Computed values

[LDA] Pd6Si in P4/mmm, at 4 GPa: average volume per atom = 14.1 Å³ per atom
[r2SCAN] K3BiAs6Se12 in No. 147, uniaxially strained by +2% along [1-100], zero transverse strain: average nearest-neighbour interatomic distance = 2.563 angstrom, min. K–1NN distance = 3.301 angstrom, maximum first-shell K–neighbour separation r_max = 4.168 angstrom
[HLE17] IrPtNi4Si6 in No. 25: average DOS within approximately ±0.4 eV of the Fermi level = 0.268 states/eV per atom
[HISS] Zr3SiP in No. 63: average volume per atom = 19.5 Å³ per atom
[PET-OMAD-S (machine-learned potential)] ZnAuAlTe4 in No. 82: bulk modulus K = 39 GPa
[r²SCAN+D3(BJ)] C18H16Cl2N4Pd in No. 2, pressurized to 1 GPa: calculated smallest valence-to-conduction band gap at the same k-point = 2.812 eV
[MS-B86bl] In3BSb4 in No. 123: calculated energy band gap = 0.00 eV
[LDA] Tb2O2Te (terbium oxytelluride) in No. 139: highest spin moment of any atom = 5.848 μ_B